{"formula": "zinc-blende GaAs", "sg": "F-43m", "case": "interstitial Ru, in its lowest form at each charge", "xc": "DD-r2SCAN", "(0/+) donor level above the valence band [eV]": 0.53, "dε(+1/0)/dP, referenced to the VBM [meV/GPa]": 13, "d[E_C − ε(+1/0)]/dP [meV/GPa]": 101}
{"formula": "clean (111) surface of rhodium", "case": "surface Rh atom (bonded to 9 Rh, and to 2 C of the adsorbate; 0.2 Å above the adsorbate-free surface's top heavy atom) beside intact adsorbed dicobalt hexacarbonyl tert-butylacetylene, surface coverage 1.01 nm⁻²", "xc": "r2SCAN ΔSCF on r2SCAN+rVV10 geometries", "remark": "its lab check passed, but had no case like this; at best metastable, as a reacted form is lower", "Rh 3d5/2 BE (vs. E_F, one-point calibration to experiment) [eV]": 307.14, "Rh 3d5/2 relative binding energy (substrate line set to zero) [eV]": -0.08, "Rh 3d5/2 XPS shift due to initial-state effects, measured from the substrate's own peak [eV]": -0.25, "final-state component of the Rh 3d5/2 CLS (referenced to the substrate line) [eV]": 0.17}